Formula	System	Method	Remark	Principal ²⁷Al hyperfine value (smallest in size) [MHz]	Principal ²⁷Al hyperfine value (middle in size) [MHz]	Principal ²⁷Al hyperfine value (largest in size) [MHz]
wurtzite aluminium nitride	Mg$_{Al}$–Si$_{Al}$ complex, charge +1, spin 1/2, about C1 symmetry, nucleus: Al with 4 N at 1.86 to 1.91 Å, 1.9 Å from the atom with the most spin	hybrid DFT (HSE06)	the isotropic part lacks core polarization	-25.3	-28.6	-29.6